Calculated properties

According to r2SCAN+rVV10, the reaction Ti* + Hacac(g) → Ti(acac)* + H* (on O) at a top Ti atom (originally bonded to 5 O) on bare anatase TiO2(101) (1.55 nm² cell) (remark: not checked against measurements) has a reaction energy of the ligand's uptake of -1.53 eV. At the DD-PBE0 level, Cl_i defect in amorphous In-Ga-Zn oxide, cation ratio In:Ga:Zn = 1:3:6 (site mean, E_F set to the CBM, μ = ½E(Cl2)) (remark: a learned potential made the glass; not checked against measurements) shows a formation energy (charge -1) of -1.64 eV. At the r2SCAN on r2SCAN+rVV10 geometries level, a surface O atom (bonded to 2 Hf, and to Hf of the adsorbate; 0.7 Å below the adsorbate-free surface's top heavy atom) beside the adsorbed product of the step O-H* + O-Hf(NEt2)3* → (O)2Hf(NEt2)2* + HNEt2 (earlier: Hf(NEt2)4 binds at O-H and loses NEt2 as HNEt2) on HfO2(-111) (monoclinic, hydroxylated, 2.3 terminal OH nm⁻² + 2.3 bridging OH nm⁻²) (θ = 0.76 nm⁻²) (remark: the product may have lower forms) shows a Bader charge of O (ground state) of -1.28 e and a Bader charge of O (with the core hole, counting its charge) of -0.78 e. According to r2SCAN on rescaled PBEsol geometries, a free-standing (0001) nanofilm (thickness 2.97 nm) of Co (space group P6_3/mmc) (15 ML thick) (remark: this method missed its lab check on elements' work functions) has a work function of 4.91 eV. According to r2SCAN+rVV10, a shorted capacitor of tetragonal (P4mm) BaTiO3 (001) between V(001) electrodes (17 cation planes thick, ending in TiO2, bcc V strained to fit the film, abrupt single-domain model, planes counted from the interface that the polarization points away from) (remark: not checked against measurements; the electrode is strained by up to 5.9%) has a density of states at the Fermi level in cation plane 13 of 0.16 per eV per cation, a density of states at the Fermi level in cation plane 14 of 0.0028 per eV per cation, a density of states at the Fermi level in cation plane 15 of 0.22 per eV per cation, a density of states at the Fermi level in cation plane 16 of 0.0077 per eV per cation and a density of states at the Fermi level in cation plane 17 of 0.83 per eV per cation. According to r2SCAN, an In atom (with a share of the trapped electrons; neighbours O at 2.12, 2.19, 2.27, 2.34 and 2.37 Å; nearest metal Ga at 2.76 Å; 2.04 Å from the defect) at an O vacancy (charge 0; the missing O was bonded to 2 In and 1 Ga; nearest metals Ga at 1.1 Å, In at 2.0 Å, In at 3.0 Å, Zn at 3.2 Å and In at 3.6 Å) in a-InGaZnO4 cooled at a rate of 270 × 10¹² K/s (remark: not checked against measurements; a learned potential made the glass; includes a lasting rearrangement of the glass; with the core hole its sign may differ) has an initial-state In 1s binding-energy shift (relative to its element's mean in the defect-free film) of 0.18 eV and an initial-state In 1s binding-energy shift (relative to the same atom without the defect) of 0.05 eV. At the harmonic transition-state theory on optB88-vdW//rev-vdW-DF2 level, the reaction Sc(N(CH3)2)* → Sc(CH3NCH2)* + H* on Al/Sc-terminated Al3Sc(111) (remark: the same calculation in rev-vdW-DF2 missed its lab check on barriers) shows a log10 of the forward rate constant in s⁻¹ (200 °C) of 4.6, a log10 of the forward rate constant in s⁻¹ (300 °C) of 6.1, a log10 of the forward rate constant in s⁻¹ (400 °C) of 7.1 and a log10 of the backward rate constant in s⁻¹ (300 °C, per site at unit coverages) of 5.0. At the rev-vdW-DF2 level, an adlayer of tmeda on Co/Si-terminated CoSi(100) (1.56 nm² cell, tmeda: tetramethylethylenediamine) (remark: lies above a mixture of thinner and denser layers in rev-vdW-DF2) shows a work function (1.9 per nm²) of 3.16 eV and a mean Bader charge per adsorbate (1.9 per nm²) of 0.02 e. According to LC-ωPBE-D3(BJ)/SMD//B3LYP-D4 with no outer waters, the aqueous conversion of [Hg(C3H4N2)(OH)(H2O)]⁺ (T-shaped, singlet, ligand bound by 1 ring N, protonated at ring N) to [Hg(C3H4N2)(OH)]⁺ (linear, singlet, ligand bound by 1 ring N, protonated at ring N) (balanced by liquid water; ligand, in any protonation state: imidazole) (remark: not checked against measurements) has a standard Gibbs energy change at 25 °C of -6.3 kJ/mol. According to r2SCAN, an O atom (neighbours Ga at 1.87 Å (which has 4 O), Ga at 1.88 Å (3 O), Zn at 2.08 Å (4 O), Zn at 2.23 Å (5 O); 3.48 Å from the defect) at an O vacancy holding one H (charge 0; as H on metal; the missing O was bonded to 3 Ga; nearest metals Ga at 1.7 Å, Ga at 2.2 Å, Ga at 2.4 Å, Ga at 3.1 Å and Zn at 3.5 Å) in amorphous gallium zinc oxide with an atomic Ga:Zn ratio of 5:1 (remark: not checked against measurements; a learned potential made the glass; this form is never the stable one in HSE06) has an isotropic ¹⁷O hyperfine coupling of -100 MHz, a principal ¹⁷O hyperfine value (smallest in size) of -88.0 MHz, a principal ¹⁷O hyperfine value (middle in size) of -89.0 MHz and a principal ¹⁷O hyperfine value (largest in size) of -122 MHz. According to r2SCAN+rVV10, a single Cu adatom on Ru(0001) with Mn in a quarter of its top layer (remark: this method missed its lab check on metal adatoms; the added element's arrangement is assumed) has an adsorption energy from the free atom (negative if bound) of -3.669 eV. At the ωB97M-V without VV10//ωB97X-D3(BJ) level, gaseous Rh(OH)3 (name: trihydroxorhodium) shows a dipole moment of 3.61 D. According to harmonic transition-state theory on RPBE//rev-vdW-DF2, H transfer from adsorbed cyclo[CH2CH2CH2CHCHCH] to the W(110) surface to form adsorbed chd (chd: 1,3-cyclohexadiene) has a log10 of the forward rate constant in s⁻¹ (200 °C) of 9.6, a log10 of the forward rate constant in s⁻¹ (300 °C) of 10.2, a log10 of the forward rate constant in s⁻¹ (400 °C) of 10.6 and a log10 of the backward rate constant in s⁻¹ (300 °C, per site at unit coverages) of 5.9. According to ωB97M-V//r2SCAN+rVV10, ClF3 on amorphous SiO2 with 4.1 Si-CH3 groups/nm² (coverage 0.69 per nm², reacted: split into FCl (unbound), CH3F (with CH3 from the surface, unbound) and F (on Si), 2 Cl-F bonds opened) (remark: not checked against measurements; one small patch, and a learned potential made the glass; other products may be lower) has a reactive adsorption energy from the gas (negative if exothermic) of -6.47 eV. According to transition-state theory on optB88-vdW//r2SCAN+rVV10, bis(ethylcyclopentadienyl)ruthenium adsorbed on a full inhibitor layer of trimethoxy(propyl)silane (bound by Si(nPr)(OMe)3 → SiC5H13O2* + CH2O* + ½ H2; 2.0 per nm²) on Mo(110) (clean surface) (in-plane cell area 1.54 nm², pressure of the gas 10 Pa) (remark: not checked against measurements; with estimated vibrations) has a log10 of the equilibrium fractional coverage by the intact molecule, ignoring reactions (250 °C) of -5.8. According to HSE06 on r2SCAN geometries, an In atom (bonded to 5 O; to 6 O without the defect; 2.36 Å from the defect) at an O vacancy (charge +2; the missing O was bonded to 3 In and 1 Zn; nearest metals Zn at 2.3 Å, In at 2.3 Å, In at 2.4 Å, In at 2.7 Å and Zn at 3.1 Å) in amorphous In-Ga-Zn oxide (In:Ga:Zn = 10:1:1) (remark: such values missed their lab check, which had only other elements; a learned potential made the glass) has a quadrupole coupling C_Q of ¹¹⁵In of 382 MHz. At the LAK on r2SCAN geometries level, an In atom (bonded to 5 O; to 6 O without the defect; 2.23 Å from the defect) at an O vacancy (charge +2; the missing O was bonded to 2 In and 2 Ga; nearest metals In at 2.2 Å, In at 2.5 Å, Ga at 2.5 Å, Ga at 2.6 Å and In at 3.0 Å) in amorphous mixed oxide of indium, gallium and zinc in the atomic proportions 2:1:1 (remark: such values missed their lab check, which had only other elements; a learned potential made the glass; includes a lasting rearrangement of the glass) shows a quadrupole coupling C_Q of ¹¹⁵In of 255 MHz. According to r2SCAN+rVV10, a shorted capacitor of tetragonal (P4mm) BaTiO3 (001) between SrO-ended SrRuO3(001) electrodes (17 cation planes thick, ending in TiO2, cubic perovskite SrRuO3 strained to fit the film, abrupt single-domain model, with Al in place of all the outermost cations at its top interface, polarized toward the top interface, reached by spontaneous reversal from the opposite polarity, planes counted from the interface that the polarization points away from) (remark: not checked against measurements) has a mean cation Bader charge in cation plane 13 of 2.29 e, a mean cation Bader charge in cation plane 14 of 1.56 e, a mean cation Bader charge in cation plane 15 of 2.29 e, a mean cation Bader charge in cation plane 16 of 1.55 e and a mean cation Bader charge in cation plane 17 of 2.52 e. At the r2SCAN level, Cl substituting for Al at the metastable form of the coincidence interface of Al-terminated θ-CuAl2(001) with Ta-terminated WC-type TaN(0001) (one solute per 1.08 nm² of interface, lattice-matched at 3:15 surface cells with a 15° twist, mismatch strain of 0.1% and -3.7% taken up by TaN) (remark: this method missed its lab check; an idealized interface, with no sites tried inside the TaN; the clean interface may be only metastable; the fracture surfaces are metastable; the host has moments that may be an artifact; the conductor would break within itself first) shows a Rice-Wang change in the work of separation per solute atom (negative if embrittling) (solute on the CuAl2 fracture surface) of -3.22 eV and a change in the work of separation per area (solute on the CuAl2 fracture surface) of -0.48 J/m². According to optB88-vdW//rev-vdW-DF2, CH3CO* → CH2CO* + H* on Ir(111) already carrying 7.8 × 10¹⁴ CO/cm² (slab area 1.03 × 10⁻¹⁴ cm² per cell) (remark: not checked against measurements; the layer rearranges into a higher form than its reference, and a lower one may exist) has a reaction energy (each species adsorbed separately) of 0.69 eV. At the r2SCAN level, Si-terminated C54 TiSi2(111) with a flat, clean surface (cut with its top layer 0.33 Å above the next (Ti) layer, primitive surface cell, with a the shortest axis and c the longest) shows a relaxation of the top interlayer spacing (negative if it contracts) of -25.9 %. According to ωB97M-V//ωB97X-D3(BJ), gaseous (CH3)2COH (remark: not checked against measurements) has an adiabatic ionization energy of 6.04 eV. At the r2SCAN+rVV10 level, a surface N atom (bonded to 2 H and Si, and to Hf of the adsorbate; donating an H bond to N; level with the adsorbate-free surface's top heavy atom; one of 3 alike) beside the adsorbed product of the step N-H* + HfCl4 → N-HfCl3* + HCl on NH2/NH-terminated β-Si3N4(0001) with 6.0 NH2 nm⁻² and 6.0 NH nm⁻² (θ = 0.67 nm⁻²) (remark: the product may have lower forms) shows a bond length N-H of 1.01 Å, a bond length N-Si of 1.74 Å, a bond length N-Hf (to the adsorbate) of 2.42 Å and a hydrogen-bond length from H to its acceptor (donated to N) of 2.26 Å. According to r2SCAN+rVV10, a gain peak (mostly the Si-H stretch of SiH bonded to Si) in the infrared difference spectrum (after less before, reacting groups only, field normal to the surface, 20 cm-1 line width) of the step SiH2Cl* → SiH* + HCl(g) (at two bonded surface atoms (Si-SiH2Cl and Si-H)) on Si(110) covered with hydrogen except at the reacting site (computational cell 1.3 nm² in area) (remark: the product may have lower forms) has a harmonic wavenumber of 2021 cm-1. At the PBEsol level, H at the coincidence interface of Cu(111) with bcc Ta(110) (1 solute per 0.78 nm², 14:10 surface unit cell match, twist angle 10.2°, Ta strain 3.1% and -2.7%) (remark: the same calculation in r2SCAN missed its lab check; an idealized interface, with no sites tried inside the Ta; the conductor would break within itself first) shows a Rice-Wang change in the work of separation per solute atom (negative if embrittling) (solute on the Cu fracture surface) of 0.02 eV. At the r2SCAN+rVV10//rev-vdW-DF2 level, the reaction COOH* → CO* + OH* on Rh(211) (remark: not checked against measurements; the slab's lower magnetic state isn't used) shows a reaction energy (each species adsorbed separately) of -1.05 eV. According to PBEsol ΔSCF on r2SCAN+rVV10 geometries, a C atom (bonded to 3 H and N; one of 2 alike) of intact adsorbed HNMe2 on clean Si-Co-Si trilayer-terminated CoSi2(111) (θ = 0.91 nm⁻²) (remark: its lab check passed, but had no case like this) has a core-level C 1s binding energy (from the Fermi level, calibrated to one measured line) of 285.95 eV. At the PBEsol level, interstitial Os in OsAl (space group Pm-3m) (remark: the same calculation in r2SCAN missed its lab check on diffusion in compounds) shows a migration barrier of 0.23 eV and an activation energy of diffusion, formation plus migration (stoichiometric crystal at 300 °C) of 6.51 eV. According to r2SCAN with semicore states, an In atom (bonded to 5 O at 2.08 to 2.23 Å) in amorphous mixed oxide of indium, gallium and zinc in the atomic proportions 1:1:4 (undefected host, quenched structure no. 1) (remark: such values missed their lab check, which had only other elements; a learned potential made the glass) has a quadrupole coupling C_Q of ¹¹⁵In of 193 MHz. According to scalar-relativistic r2SCAN, an isolated pair of neutral He and Ir atoms (lowest electronic state found, positive if the Ir end is positive) has a dipole moment (0.1 Å apart) of 0.11 D, a dipole moment (0.125 Å apart) of 0.13 D, a dipole moment (0.15 Å apart) of 0.16 D, a dipole moment (0.2 Å apart) of 0.22 D, a dipole moment (0.25 Å apart) of 0.28 D and a dipole moment (0.3 Å apart) of 0.37 D. At the ωB97M-V//ωB97X-D3(BJ) level, the gas-phase dissociation GaMe2(NCO)⁻ → GaMe(NCO)⁻ + CH3 (remark: not checked against measurements) shows a dissociation energy at 0 K of 1.76 eV. According to PBE0-D3(BJ), the gas-phase reaction LaCl2(NCO) → LaCl2 + NCO (remark: not checked against measurements) has a bond dissociation enthalpy at 298 K of 503.2 kJ/mol and a reaction entropy at 298 K and 1 bar of 146 J/(mol K).